compound	space group	case	theory	surface energy σ [J m-2]
rhombohedral Ca3GeN3	R-3	(2-1-13) surface plane	r²SCAN	1.12
trigonal RbAuZn	P-3m1	(01-12) surface plane	LDA	0.50